Computed values

Q: What does r2SCAN+rVV10 give for a film of VN(100) [Fm-3m] on GeTe(100) [Fm-3m]?
A: The d<sub>min</sub> (film–substrate) is 2.87 angstrom and the interface dipole (ID) is -0.33 eV.

Task: estimate the r2SCAN+rVV10 result for a film of MoO<sub>2</sub>(010) [P2<sub>1</sub>/c] on MoS<sub>2</sub>(0001) [R3m].
Answer: d<sub>min</sub> (film–substrate) 3.03 angstrom and interface dipole (ID) 1.28 eV

Task: estimate the r2SCAN+rVV10 result for a film of TiC(100) [Fm-3m] on SiO<sub>2</sub>(001) [P4<sub>1</sub>2<sub>1</sub>2].
Answer: d<sub>min</sub> (film–substrate) 1.84 angstrom

Task: estimate the r2SCAN+rVV10 result for a film of Ni<sub>3</sub>Sn<sub>4</sub>(20-1) [C2/m] on BaCl<sub>2</sub>(001) [Pnma].
Answer: d<sub>min</sub> (film–substrate) 2.41 angstrom and interface dipole (ID) 0.82 eV

Q: What does r2SCAN+rVV10 give for P63/mmc Cr2AlC(0001) on Pmc21 InGaN2(010) [wurtzite (10-10)]?
A: The d<sub>min</sub> (film–substrate) is 2.02 angstrom and the interface dipole (ID) is 0.68 eV.

Q: What does r2SCAN+rVV10 give for a film of CrSi<sub>2</sub>(10-10) [P6<sub>2</sub>22] on BaZrO<sub>3</sub>(100) [Pm-3m]?
A: The d<sub>min</sub> (film–substrate) is 1.83 angstrom.

Q: What does r2SCAN+rVV10 give for a film of Sn(100) [I4<sub>1</sub>/amd] on CdTe(110) [F-43m]?
A: The d<sub>min</sub> (film–substrate) is 2.96 angstrom and the interface dipole (ID) is -0.61 eV.

Q: What does r2SCAN+rVV10 give for a film of HfN(100) [Fm-3m] on Sr<sub>4</sub>As<sub>2</sub>O(001) [I4/mmm]?
A: The d<sub>min</sub> (film–substrate) is 2.70 angstrom and the interface dipole (ID) is 0.30 eV.

Q: What does r2SCAN+rVV10 give for Cmcm ScGe(010) on Fm-3m GeTe(111)?
A: The d<sub>min</sub> (film–substrate) is 2.48 angstrom and the interface dipole (ID) is -1.48 eV.

Task: estimate the r2SCAN+rVV10 result for a film of Ir(100) [Fm-3m] on TiPtGe(100) [F-43m].
Answer: d<sub>min</sub> (film–substrate) 2.44 angstrom and interface dipole (ID) 1.36 eV

Q: What does r2SCAN+rVV10 give for Fm-3m Au(111) on P42/mnm TiO2(110)?
A: The d<sub>min</sub> (film–substrate) is 2.48 angstrom and the interface dipole (ID) is -0.02 eV.

Task: estimate the r2SCAN+rVV10 result for a film of CuAl<sub>2</sub>(110) [I4/mcm] on K<sub>2</sub>Te(111) [Fm-3m].
Answer: d<sub>min</sub> (film–substrate) 2.87 angstrom and interface dipole (ID) 2.10 eV

Q: What does r2SCAN+rVV10 give for a film of Fe(100) [Im-3m] on SiS<sub>2</sub>(010) [Ibam]?
A: The d<sub>min</sub> (film–substrate) is 2.27 angstrom and the interface dipole (ID) is -1.39 eV.

Q: What does r2SCAN+rVV10 give for a film of CoSi<sub>2</sub>(111) [Fm-3m] on Na<sub>2</sub>PtO<sub>2</sub>(010) [Immm]?
A: The d<sub>min</sub> (film–substrate) is 1.77 angstrom and the interface dipole (ID) is 2.56 eV.

Q: What does r2SCAN+rVV10 give for a film of ZrNi<sub>3</sub>(10-10) [P6<sub>3</sub>/mmc] on TeO<sub>3</sub>(10-11) [R-3c]?
A: The d<sub>min</sub> (film–substrate) is 1.83 angstrom and the interface dipole (ID) is -1.86 eV.

Q: What does r2SCAN+rVV10 give for a film of Fe(110) [Im-3m] on CdSnAs<sub>2</sub>(110) [I-42d]?
A: The d<sub>min</sub> (film–substrate) is 2.33 angstrom and the interface dipole (ID) is 0.56 eV.

Q: What does r2SCAN+rVV10 give for a film of Nb<sub>3</sub>Sn(111) [Pm-3n] on CeO<sub>2</sub>(111) [Fm-3m]?
A: The d<sub>min</sub> (film–substrate) is 1.97 angstrom and the interface dipole (ID) is -0.69 eV.

Task: estimate the r2SCAN+rVV10 result for P63/mmc Cr2AlC(0001) on R3m GeTe(11-20).
Answer: d<sub>min</sub> (film–substrate) 2.30 angstrom and interface dipole (ID) 0.44 eV

Task: estimate the r2SCAN+rVV10 result for a film of TiSi<sub>2</sub>(010) [Cmcm] on MnS(100) [Fm-3m].
Answer: d<sub>min</sub> (film–substrate) 2.42 angstrom and interface dipole (ID) -0.43 eV

Q: What does r2SCAN+rVV10 give for C2/m NbAs2(001) on Cmc21 HfGeTe4(010)?
A: The d<sub>min</sub> (film–substrate) is 2.67 angstrom and the interface dipole (ID) is -0.38 eV.

Q: What does r2SCAN+rVV10 give for P21/m Ta2Se3(10-1) on Ia-3 Lu2O3(100)?
A: The d<sub>min</sub> (film–substrate) is 1.96 angstrom and the interface dipole (ID) is 0.66 eV.

Q: What does r2SCAN+rVV10 give for P63/mmc AuSn(0001) on Pmc21 AlGaN2(100) [wurtzite (11-20)]?
A: The d<sub>min</sub> (film–substrate) is 2.15 angstrom and the interface dipole (ID) is -0.06 eV.

Q: What does r2SCAN+rVV10 give for a film of TiN(100) [Fm-3m] on CuBSe<sub>2</sub>(110) [I-42d]?
A: The d<sub>min</sub> (film–substrate) is 2.72 angstrom and the interface dipole (ID) is -1.07 eV.

Task: estimate the r2SCAN+rVV10 result for a film of YNi<sub>2</sub>(100) [Fd-3m] on Ca<sub>2</sub>Sn(001) [Pnma].
Answer: d<sub>min</sub> (film–substrate) 2.49 angstrom and interface dipole (ID) 1.16 eV